DFT results

Task: estimate the r²SCAN+rVV10 result for an In atom (in C2H6In; bonded to 2 C, and to F of the surface) of reacted InMe3 (split into C2H6FIn (with F from the slab, with no bond to the surface) and CH3 (on Si)) on F-covered Si(100)-p(2×1) with all dimers doubly occupied (one F per dimer Si) (surface coverage 0.85 nm⁻²) (remark: other products may be lower).
Answer: r(In-C) 2.12 angstrom, interatomic distance of the In-F bond (adsorbate to substrate) 2.11 angstrom and height z (z = 0 at the top heavy atom of the adsorbate-free surface) 1.0 angstrom

Task: estimate the r²SCAN+rVV10 result for an In atom (bonded to 3 C, and to O of the surface) of intact adsorbed InMe3 on (111) face of TiN with a full O adlayer, one-third H-capped, occupying the positions of the missing next N layer (surface coverage 1.08 nm⁻²) (remark: an idealized termination).
Answer: r(In-C) 2.19 angstrom, interatomic distance of the In-O bond (adsorbate to substrate) 2.34 angstrom and height z (z = 0 at the top heavy atom of the adsorbate-free surface) 2.3 angstrom